Calculated properties

Crystal  Method  Remark  Activation barrier from the adsorbed reactant [eV]
the reaction CCC* → C2* + C* on Ru(10-11)  optB88-vdW//rev-vdW-DF2  the same calculation in rev-vdW-DF2 missed its lab check  0.87
bond scission of adsorbed CH3NH that gives CH2NH* and H* on molybdenum (321)  rev-vdW-DF2  this method missed its lab check  0.50
bond scission of adsorbed NHN that gives N2* and H* on rhodium (211)  optB88-vdW//rev-vdW-DF2  the same calculation in rev-vdW-DF2 missed its lab check; the barrier may be far too high, as the path may not begin at the reactant's lowest pose  0.84